VCo3Ni4 [I4/mmm, No. 139] by MACE-MPA-0 (machine-learned potential) → isotropic shear modulus μ (Hill approximation) 120.8 GPa, E_VRH 308.7 GPa, single-crystal elastic constant C11 334.7 GPa, single-crystal elastic constant C12 192.8 GPa, single-crystal elastic constant C13 159.2 GPa, single-crystal elastic constant C33 393.2 GPa
BaZrIr [P4/nmm], (100) surface, 7.0 Å film by r²SCAN → density of states within about 0.2 eV of the Fermi energy 1.488 states/eV per atom
BiGaO3 [Pcca, No. 54], (001)-oriented surface, 9.9 Å film by r²SCAN → specific surface energy 1.38 J m⁻²
SrCaCu2F8 [I-4], Ga substituting for Cu (site 2 of 2), 1 in 8 by DD-r2SCANH (remark: doubtful) → calculated maximum gap around the Fermi energy 4.649 eV
TiV2Cr [P4/mmm, No. 123], (110)-oriented surface, 8.3 Å film by PET-OMat-S (machine-learned potential) → specific surface energy 2.22 J m⁻²
Ca2PtAu [Amm2, No. 38], neutral calcium vacancy (next to 3 Au and 4 Pt), 24-atom cell by PBEsol → density of states within about 0.4 eV of the Fermi energy 0.339 states/eV per atom
C14 TaCo2 [P63/mmc, No. 194], manganese substitutional on tantalum, 1 in 12 by PBEsol → energy of substitution 0.70 eV
SrAgCrTe3 [P21/m] by r²SCAN → heat of formation -0.84 eV per atom